Simulation summary

CuCoCl3 (#36) / rev-vdW-DF2 / volume per atom: 20.9 Å3/atom
Sr4Zr3O10 (#139), +3% uniaxial strain along [100], other dimensions held / r²SCAN / calculated direct band gap: 3.934 eV
zircon-type LuVO4 (I41/amd) / r²SCAN (remark: doubtful) / orientationally averaged effective hole mass (harmonic average): 6.462 m0
Pb3TeSeI2 (#8) / HSE06 / ⟨d⟩ from the Te site to its 5 NNs: 3.184 Å